DFT results

According to BLYP, Sr2Ni4MgZn5 [Cmmm, orthorhombic] has a calculated band gap Eg of 0.00 eV.

At the HSE12s level, a (100) slab of ZrInTe [I4/mmm, tetragonal] (4.0-Å-thick slab) shows a calculated band gap Eg of 0.00 eV.

At the r2SCAN+rVV10 level, a (100) slab of Rh2Si [Pnma, orthorhombic] (5.4-Å-thick slab) shows a calculated band gap Eg of 0.00 eV.

At the HSE12s level, a (100) slab of ordered W0.5Mo0.5 [P4/nmm, tetragonal] (4.4-Å-thick slab) shows a calculated band gap Eg of 0.00 eV.

According to HSE06, CaPtCuGa2 [I-4m2, tetragonal] has a calculated band gap Eg of 0.00 eV.

At the LDA level, a (100) slab of BeCdSe2 [Pmn2_1, orthorhombic] (11.7-Å-thick slab) shows a calculated band gap Eg of 1.88 eV.

At the HSE06 level, a (11-20) slab of BaMg2Au [R3m, rhombohedral] (9.6-Å-thick slab) shows a calculated band gap Eg of 0.00 eV.

According to PBEsol, BaZnS2 [P4_2/m, tetragonal] has a calculated band gap Eg of 2.42 eV.